Simulation summary

Formula & Symmetry & System & Theory & Remark & Result & experimental value \\
\hline
Fe$_5$Co & Cmmm & (010) surface plane, 8.0 Å thick film & GGA-PBE & - & average distance from each atom to its closest neighbor 2.435 Å; height difference between the highest and lowest nuclei in the film 6.096 Å; minimum atomic pair distance r$_{min}$ 2.373 Å & - \\
ZrTiC2 & R-3m & (11-20) surface, 6.4 Å film & r²SCAN & doubtful: it includes the strain energy of another functional's geometry & specific surface energy 3.28 J/m^2 & - \\
Zn$_4$TeSe$_3$ & R3m & neutral Zn on the Se site (Zn$_{Se}$) (site 3 of 3), 32-site supercell, all Δμ = 0 relative to the elemental phases & MACE-MPA-0 (machine-learned potential) & - & formation enthalpy 3.24 eV & - \\
CaCd$_2$P$_2$ & P$\bar{3}$m1 & (11$\bar{2}$0) surface plane, 8.6 Å thick film & r²SCAN & - & average distance from each atom to its closest neighbor 2.659 Å; height difference between the highest and lowest nuclei in the film 6.629 Å; minimum atomic pair distance r$_{min}$ 2.589 Å & - \\
Ba$_2$SnGe$_5$ & Amm2 & - & r²SCAN & doubtful: it includes the strain energy of another functional's geometry & E$_f$ -0.34 eV atom⁻¹ & - \\
Bi2Sb2S3Te3 & - & sheet & LDA & doubtful & conduction band minimum below the vacuum level 5.21 eV & - \\
ZrTiW2N2 & Amm2 & (010) surface, 3.5 Å film & GGA-PBE & - & work function φ 4.39 eV & - \\
FeCoSeTe & Pmm2 & - & LDA & - & DOS within ~0.2 eV of E$_F$ 0.565 states/eV per atom; mean magnitude of the group velocity on the Fermi surface 3.148 10⁵ m/s & - \\
alpha-PbO2-type germanium dioxide & - & (010) surface plane, 5.4 Å thick film & WC & - & calculated energy gap 1.45 eV & bulk GeO2 (rutile, P42/mnm): band gap = 4.68 eV \\
Mo$_2$S$_3$Se & C2/m & 2D slab, layer count 2 & r2SCAN+D3(BJ) & - & conduction band minimum below the vacuum level 4.48 eV & - \\
Li2Ag3Au3 & P-6m2 & Ga substituting for Li (site 2 of 2), 16.7% Ga & GGA-PBEsol & doubtful: the k-mesh, or the interpolation on it, may be too coarse & DOS within ~0.4 eV of E$_F$ 0.307 states/eV per atom & - \\
Si$_3$C$_2$Ge & Imm2 & (100) surface plane, 4.8 Å thick film & r²SCAN & doubtful: it includes the strain energy of another functional's geometry & specific surface energy 1.82 J/m^2 & - \\
Ge$_2$Bi$_2$S$_5$ & Cm & - & r²SCAN & - & cell volume per atom 25.4 Å3/atom & - \\
In2GaPSb2 & Imm2 & (010) surface, 13.3 Å film & GGA-PBE & - & average distance from each atom to its closest neighbor 2.613 Å; height difference between the highest and lowest nuclei in the film 11.51 Å; minimum atomic pair distance r$_{min}$ 2.542 Å & - \\
nonacobalt octasulfide & I4/mmm & Ga replacing Co (Ga$_{Co}$) (6-fold site), 1 out of 18 & LDA & doubtful: it includes the strain energy of another functional's geometry & ΔE$_{sub}$ 2.07 eV & - \\
SnPb$_2$Se$_2$Te & C2/m & Al replacing Sn (Al$_{Sn}$), 1 out of 5 & GGA-PBEsol & doubtful & ΔE$_{sub}$ -0.13 eV & - \\